r2SCAN+rVV10 gives a free-standing ZrO$_{2}$ slab (parent phase: polar orthorhombic Pca21, orientation: (011), cation layers: 8) (polar axis c, with 3 × (O replaced by NH) on each face per 38 Å² cell) (remark: not checked against measurements) a polar displacement in the middle of the film as a fraction of the bulk value, along the bulk displacement direction of 31 % and a magnitude of the in-plane cation–anion polar displacement at the film center of 0.091 Å.